DFT results

1. HgSi2O5 (P21/c): r2SCANh, of the electrons alone, at long wavelengths Δn 0.139, optical refractive index 1.632
2. rhombohedral Y₂PtTe₂ (R3̄m, No. 166): r2SCAN magnetic moment per atom 0.00 Bohr magnetons per atom
3. monoclinic Zn₃Si₂P₄Te (C2, No. 5): HSE06, on the structure from r2SCANh electronic contribution to the relative permittivity at the HSE06 level 8.99
4. rhombohedral ordered Hg₀.₅Cd₀.₅Br₂ (R3̄m, No. 166): HSE06 calculated minimum direct band gap 3.05 eV
5. hexagonal Sc₂AsTe (P6₃/mmc, No. 194): r2SCAN theoretical density 5.31 g/cm^3, energy relative to competing phases -30 meV/atom, D(EF) 0.54 per eV per atom
6. monoclinic La₂PdPtO₅ (P2/m, No. 10): r2SCAN enthalpy of formation -2.41 eV atom⁻¹
7. MgAlB4 (Immm), (112) surface: r2SCAN work function Φ 4.12 eV
8. trigonal ScTiW₂C₄ (P3̄m1, No. 164): r2SCAN theoretical density 9.98 g/cm^3, cohesive energy 7.42 eV atom⁻¹, D(EF) 0.48 per eV per atom
9. Hg3As4O8 (P2/c): r2SCAN+rVV10 average volume per atom 18.6 Å³ per atom
10. B3 aluminum phosphide: MPB, on r2SCAN with the gap of HSE06 (remark: the shortest wavelength that was tried) shortest anomalous-dispersion wavelength λ_min of a waveguide 620 nm
11. MgAs2 (I4122): r2SCAN+rVV10 average volume per atom 23.9 Å³ per atom
12. rhombohedral Sn₂SbTe₂ (R3m, No. 160): r2SCAN+rVV10 rigidity modulus 24 GPa, E-modulus 59 GPa
13. monoclinic Tm₉Cr₃Sb₄O₂₈ (P2, No. 3): r2SCAN+U (remark: 4f moments left out; the magnetic order is undecided) maximum local moment m_max 2.43 Bohr magnetons, magnetic polarization J 0.20 T, magnetic energy difference ΔE = E_other − EFM (lowest-energy other order) 0.0 meV per magnetic atom
14. Zn4GaAl7 (P3m1): isotropic Eliashberg theory in r2SCAN Tc (isotropic Migdal–Eliashberg) 1.5 K
15. monoclinic LiCu₃Ge₂O₆ (C2/m, No. 12): HSE06 calculated minimum direct band gap 2.51 eV
16. tetragonal LiCuH₂ (P4̄m2, No. 115): HSE06 enthalpy of formation -0.20 eV atom⁻¹
17. GeSi (R-3m): HSE06 calculated minimum direct band gap 1.56 eV, calculated energy gap including spin-orbit interaction 0.93 eV, theoretical density 3.91 g/cm^3, energy relative to competing phases 12 meV/atom; vs experiment: Si0.5Ge0.5 (alloy, amorphous): optical gap 1.45 eV (film, hydrogenated a-Si,Ge:H, about 50 at.% Ge, glow discharge, Tauc plot)
18. trigonal Ba₃CaMg₅Bi₆ (P31m, No. 157): r2SCANh magnetic moment per atom 0.00 Bohr magnetons per atom
19. orthorhombic V₃CAs(130) slab (Cmcm, No. 63): r2SCAN work function Φ 4.29 eV
20. orthorhombic Zn₃Ru₈Te₁₉ (Pmn2₁, No. 31): r2SCAN compression modulus 95 GPa
21. tetragonal MgInAlGeAs₄ (I4̄, No. 82): r2SCAN theoretical density 4.47 g/cm^3, energy relative to competing phases 13 meV/atom, cohesive energy 3.31 eV atom⁻¹
22. Ba4In8AsP7 (P3m1): G0W0 with spin-orbit coupling calculated band gap Eg 0.73 eV
23. orthorhombic Y₂HfN₃ (Immm, No. 71): r2SCAN average volume per atom 13.4 Å³ per atom
24. tetragonal Mn₅Sc₂S₈ (I4̄m2, No. 119): r2SCAN maximum local moment m_max 4.17 Bohr magnetons, magnetic polarization J 0.00 T, magnetic energy difference ΔE = E_other − EFM (lowest-energy other order) -124 meV per magnetic atom